Ti₂Au₂C in R3̄m, (112̄0) face, 10.6 Å thick film; DFT (LDA); E_vac − EF 3.82 eV
MgRuRhSi in F4̄3m, (110) face, 6.3 Å thick film; AM05; E_vac − EF 4.05 eV
TaW₆ in R3̄, (101̄0) face, 10.3 Å thick film; DFT-r2SCAN; E_vac − EF 4.57 eV
BaBi₃ in Pm3̄m, (311) face, 7.6 Å thick film; r²SCAN+SOC; E_vac − EF 3.33 eV
Co₄Al₅Si in C2/m, (010) face, 5.9 Å thick film; DFT-PBEsol; E_vac − EF 4.75 eV
Nb₃Au in P4/mmm, (110) face, 7.1 Å thick film; v2-sregTM; E_vac − EF 4.50 eV
ZrPtZnIn, film with its surfaces parallel to the (110) planes, thickness ~9 Å, Sn replacing the outermost In atoms; DFT-r2SCAN (remark: doubtful); E_vac − EF 4.15 eV
ZrIn₃, film with its surfaces parallel to the (100) planes, thickness ~11 Å, Al replacing the outermost In atoms; DFT-r2SCAN; E_vac − EF 4.16 eV
MgTiIrAl in F4̄3m, (110) face, 8.8 Å thick film; v2-sregTM; E_vac − EF 4.03 eV
RuNiAl in Cmcm, (001) surface, 9.4 Å film; DFT (LDA); E_vac − EF 4.93 eV
Ti₂Ge in P4/nmm, (001) face, 14.2 Å thick film; optB88-vdW; E_vac − EF 3.92 eV
MgTaRh₂ in P4/mmm, (110) face, 10.7 Å thick film; rev-vdW-DF2; E_vac − EF 4.64 eV
Rh₃Cu in R3̄m, (112̄0) face, 6.7 Å thick film; BEEF-vdW; E_vac − EF 4.79 eV
C54 TiGe₂, (010) face, 10.7 Å thick film; DFT-r2SCAN; E_vac − EF 4.68 eV
LaYInGa in F4̄3m, (110) face, 5.3 Å thick film; DFT-PBEsol; E_vac − EF 3.14 eV
TiRh₃ in P6₃/mmc, (0001) face, 10.8 Å thick film; rev-vdW-DF2; E_vac − EF 5.00 eV
La₄Te₃S in R3̄m, (112̄0) face, 4.4 Å thick film; DFT-PBEsol; E_vac − EF 2.85 eV
Rb2AcOsO6 in Fm-3m, (110) surface, 6.1 Å film; DFT-r2SCAN; E_vac − EF 3.03 eV
InAlPSb in P2₁/m, (001) face, 9.7 Å thick film; TASK; E_vac − EF 4.21 eV
HfWSi₂C₄ in P3m1, (112̄0) face, 6.4 Å thick film; DFT-r2SCAN; E_vac − EF 3.97 eV
IrAu₈ in I4/mmm, (110) face, 18.2 Å thick film; DFT-r2SCAN; E_vac − EF 5.14 eV
MgLa₂ in Cmcm, (001) face, 5.7 Å thick film; DFT-HSE06 (remark: doubtful: the cells may differ in a second way, such as a distortion that only some of them made, so their differences needn't come from the stated change); E_vac − EF 3.18 eV
SrB₆ in Pm3̄m, (110) face, 8.9 Å thick film; DFT-r2SCAN; E_vac − EF 4.91 eV [lab value: SrB6 (Pm-3m): work function = 2.67 eV (thermionic emission)]
CoPd₂ in C2/m, (001) face, 17.8 Å thick film; DFT-PBEsol; E_vac − EF 4.89 eV